Calculated properties

Q: What does LAK on r2SCAN geometries give for Si-substituted α-Ga2O3 (R-3c) ([Si] = 2.6×10²¹ cm⁻³, 6.25% of Ga sites) (periodic dopants in the neutral charge state, lattice vectors of the r2SCAN-relaxed undoped host, spin-orbit effects omitted) (remark: not checked against measurements)?
A: The number of free electrons per dopant is 1.

Q: What does r2SCAN give for MgZnO2 (Pmc2₁) with 3.12% In on the Mg site, 6.6×10²⁰ In atoms/cm³ (long-range-ordered alloy, regularly spaced neutral dopants, constrained to the pristine r2SCAN cell, no SO coupling) (remark: not checked against measurements)?
A: The number of free electrons per dopant is 1.

Q: What does LAK on r2SCAN geometries give for cerium-doped P6₃mc ZnO with 2.08% substitution on the zinc sublattice (8.8×10²⁰ dopant atoms/cm³) (q = 0 dopants in a periodic supercell, undoped-host r2SCAN lattice parameters, site symmetry C_s, scalar-relativistic) (remark: not checked against measurements; another form is close in energy, and other methods may prefer it; the relaxation didn't fully converge; one dopant per cell can't show mixed charge states)?
A: The number of free electrons per dopant is 1.

Q: What does r2SCAN give for P-substituted In2O3 (Ia-3, 3.12% of In atoms replaced, dopant density 9.5×10²⁰ cm⁻³) (neutral dopant in a periodic supercell, site coordinated by 6 O, undoped r2SCAN lattice parameters, site symmetry 2, without SOC) (remark: not checked against measurements)?
A: The number of free electrons per dopant is 2.